Computed values

| Crystal | Space group | System | Theory | Remark | E_surf [J m-2] |
|---|---|---|---|---|---|
| CsLiCu2Br4 | I222 | (010) surface, 12.5 Å film | DFT (PBEsol) | - | 0.08 |
| (11-20)-oriented Zr3N2 surface | R3m, no. 160 | d_slab = 9.6 Å | hybrid DFT (HSE06) | doubtful: it includes the strain energy of another functional's geometry | 2.19 |
| (1 1 0)-oriented CuInS2 surface | Pnma, no. 62 | d_slab = 9.2 Å | DFT (r2SCAN) | - | 0.41 |
| Ti2NbAl5 | I4/mmm | (100) surface, 7.8 Å film | HISS | doubtful: it includes the strain energy of another functional's geometry | 1.92 |
| Al2GaPAs2 | Imm2 | (010) surface, 5.9 Å film | MACE-MPA-0 (machine-learned potential) | - | 0.67 |
| (0 0 1)-oriented Sc2Zr2N3 surface | C2/m, no. 12 | d_slab = 5.4 Å | hybrid DFT (HSE06) | doubtful: it includes the strain energy of another functional's geometry | 2.14 |
| NbW2 | Cmmm | (100) surface, 8.0 Å film | DFT (PBEsol) | - | 3.87 |
| (0 1 0)-oriented InTeS surface | P2_1/c, no. 14 | d_slab = 10.4 Å | PBEsol+D3(BJ) | doubtful: it includes the strain energy of another functional's geometry | 0.51 |